Calculated properties

monoclinic CsLu$_{5}$Se$_{8}$ [C2/m]
functional: r²SCAN+rVV10
volume: 28.4 A^3/atom